r2SCAN gives ZnGaPS (R3m) a dh of 0.4 pC/N, a minimum principal strain per unit electric field along the polar axis of 0.03 pC/N, a max. piezoelectric shear coefficient d_shear of 0.8 pC/N and a largest squared coupling factor of the thickness-shear mode of 0.0 %.
r2SCAN gives Cu2ZnSiSe2S2 (Pmn21) a dh of 0.5 pC/N, a minimum principal strain per unit electric field along the polar axis of -0.65 pC/N, a max. piezoelectric shear coefficient d_shear of 1.9 pC/N and a largest squared coupling factor of the thickness-shear mode of 0.2 %.
r2SCAN predicts that zinc-blende GeSi (F-43m) has a dh of 0.0 pC/N, a max. piezoelectric shear coefficient d_shear of 0.5 pC/N, a largest squared coupling factor of the thickness-shear mode of 0.0 % and a thin-film sensor figure of merit (FOM) under substrate clamping of 0.32 GV/m.
r2SCAN predicts that Zn2GeSe4 (I-42m) has a dh of 0.0 pC/N, a max. piezoelectric shear coefficient d_shear of 3.7 pC/N and a largest squared coupling factor of the thickness-shear mode of 0.2 %.
r2SCAN gives κ-Ga2O3 (Pna21) a dh of 1.1 pC/N, a minimum principal strain per unit electric field along the polar axis of -3.6 pC/N, a max. piezoelectric shear coefficient d_shear of 15.3 pC/N and a largest squared coupling factor of the thickness-shear mode of 7.23 %.
r2SCAN predicts that ZnInAlS4 (I-4) has a dh of 0.0 pC/N, a max. piezoelectric shear coefficient d_shear of 8.6 pC/N and a largest squared coupling factor of the thickness-shear mode of 2.4 %.
r2SCAN gives Li2HgSiO4 (I-42m) a dh of 0.0 pC/N, a max. piezoelectric shear coefficient d_shear of 10.7 pC/N and a largest squared coupling factor of the thickness-shear mode of 7.64 %.
r2SCAN gives AlN a dh of 0.9 pC/N, a minimum principal strain per unit electric field along the polar axis of -2.1 pC/N, a max. piezoelectric shear coefficient d_shear of 6.0 pC/N and a largest squared coupling factor of the thickness-shear mode of 6.2 %.